The reaction GeH4(g) → GeH3* + H* (dissociative adsorption) at the two atoms of one dimer (bare Si and bare Si) on clean Si(001)-2×1, with one C atom in the nearest like top site that isn't bonded to the site (2.36 nm² cell) was studied in RPBE//r2SCAN+rVV10 (remark: not checked against measurements), where its adsorption energy before reaction (negative if bound) equals -0.06 eV and its reaction energy (from the separated reactants to the product) equals -1.85 eV.
The etch step (*O)3Si(CF3) + HCl(g) → (*O)3SiCl + CHF3(g) (HCl replacing CF3) on (101)-oriented α-cristobalite SiO₂ with 4.9 single surface silanol groups per square nanometer (supercell cross-section 1.63 nm²) was studied in RPBE//r2SCAN+rVV10 (remark: not checked against measurements), where its adsorption energy before reaction (negative if bound) equals -0.01 eV, its reaction energy (from the separated reactants to the separated products) equals -1.37 eV, its reaction energy (from the separated reactants to the adsorbed products, before desorption) equals -1.40 eV and its desorption energy of the gaseous product equals 0.03 eV.